Within DFT-PBE, elpasolite Cs2LiYCl6 (remark: doubtful) is found to have a directionally averaged hole effective mass (harmonic mean) of 1.703 m_0. B3N2P (Imm2) (uniaxial strain ε = +1.6% along [100]) was studied in BLYP+D3(BJ), where its theoretical bandgap energy equals 1.35 eV. Within PET-OMat-S (machine-learned potential), CoAg2Cu (Pmm2) is found to have a cell volume per atom of 14.8 Å³/atom. WMo4As3P2 (Cm) (biaxially strained by -1% in the (010) plane) was studied in DFT-PBE, where its average DOS within approximately ±0.2 eV of the Fermi level equals 0.448 states/eV per atom, its strain energy per atom equals 4.065 meV per atom and its mean in-plane stress σ∥ (positive = tensile) equals -3.987 GPa. Within DFT-PBEsol, In4GaPAs4 (I4mm) (-4.5% uniaxial strain along [100]) is found to have a cell volume per atom of 21.6 Å³/atom. Cd2Hg2S3Se (P3m1) (-2% biaxial strain in the (10-10) plane) was studied in PET-OMat-S (machine-learned potential) (remark: without LO-TO splitting), where its top zone-centre optical mode equals 279 cm-1. Within GW (G₀W₀@PBE), rock-salt PbTe (Fm-3m) (uniaxial strain ε = -1.2% along [001]) is found to have a theoretical bandgap energy of 1.02 eV. Measurements on unstrained PbTe (Fm-3m) find a band gap of 0.3 eV (298 K). Within DFT-PBEsol, PbCdSe2 (Cm) (remark: doubtful) is found to have an effective mass of electrons of 0.66 m_0. Within DFT (LDA), PbSi5 (P3m1) is found to have a formation enthalpy of 0.25 eV per atom. CuTaO3 (R-3c) was studied in DFT-PBEsol, where its effective mass of electrons equals 0.57 m_0. Within DFT-PBEsol, TaNb5N6 (C2/m) (biaxially strained by -2% in the (001) plane) is found to have a cell volume per atom of 10.3 Å³/atom. Within DFT-PBEsol, VMnNi6 (Pmm2) is found to have a cell volume per atom of 10.7 Å³/atom.